DFT results

Calculations on InGaAl2P2Sb2 (space group Cm) with r2SCAN+SOC (remark: doubtful: the gap is so narrow that the bands may be inverted) yield an electron effective mass of 0.28 m_e.
With r2SCAN+SOC, we obtain for half-Heusler HfRhAs (space group F-43m) an electron effective mass of 0.23 m_e.
With DFT-PBEsol, we obtain for Al3GaGe2O10 (space group Pnn2) an electron effective mass of 0.37 m_e.
Calculations on BeZn2SSe2 (space group Imm2) with HLE17 yield an electron effective mass of 0.22 m_e.
Calculations on NaAg2Cl3 (space group I4/mmm) with AM05 yield an electron effective mass of 0.31 m_e.
Calculations on MgVI4 (space group P2/m) with r2SCAN+D3(BJ) (remark: doubtful) yield an electron effective mass of 1.25 m_e.
Calculations on CaLa2ZrO6 (space group P2_1/c) with DFT-r2SCAN yield an electron effective mass of 2.01 m_e.
Calculations on PdGeS2Te (space group C2/m) with GLLB-SC (remark: doubtful) yield an electron effective mass of 0.35 m_e.